DFT results

Compound, Symmetry, System, Theory, Mean atomic volume [Å³ per atom]
Mg2C, Fm-3m, -, LDA, 12.8
Cu₂LaCaSi₄, "Amm2, no. 38", -, PET-OMat-S (machine-learned potential), 18.3
Rb6TeSe5, P31m, -, PBEsol, 38.7
Ag₂CsBrCl₂, "Cmcm, no. 63", -, SevenNet-l3i5 (machine-learned potential), 34.6
Hg₂Pb₂S₃Se, "R3m, no. 160", -, HSE06, 25.5
Ni4CuAgPb2, Pmm2, 1 + 1 superlattice, PBEsol, 14.3
TiWTa₂, "P4/mmm, no. 123", -, EAM (force field), 17.2
NiAs-type scandium monotelluride, -, -, WC, 24.6